DFT results

Crystal; Space group; Case; Theory; Remark; Result
ordered CdTe0.5Se0.5; Cm; under uniaxial strain of -1.5% in the [010] direction; r2SCAN; -; "longest distance from Cd to its first shell of neighbours 2.830 Å; mean transverse strain 0.523 %"
TaVSi4; P2; (100) biaxial strain, ε = +2%; r2SCAN; -; density of states within about 0.4 eV of the Fermi level 0.377 states/eV per atom
C; -; sheet, +2% uniaxial strain in its plane, at right angles to a shortest lattice vector, other dimensions held; AIREBO (force field); -; "energy relative to the unstrained cell 10.39 meV/atom; uniaxial stress, positive in tension 6.596 N/m"
PdAuAgIn; F-43m; (111) biaxial strain, ε = -0.75%; MACE-MPA-0 (machine-learned potential); -; "energy relative to the unstrained cell 1.162 meV/atom; mean in-plane stress, positive in tension -1.389 GPa"
HfTaMoSi6; P2; -; PBE+rVV10L; doubtful: it includes the strain energy of another functional's geometry; formation energy -0.5 eV/atom
LiZr2NiIn; Cmmm; (001) biaxial strain, ε = -1%; PBE; -; strain normal to the (001) plane 1.098 %
SnAl7; P4/mmm; -; PET-OMAD-S (machine-learned potential); -; elastic constant C44 27.02 GPa
LaAgOSe; P3m1; -; LDA; -; theoretical band gap 0.0 eV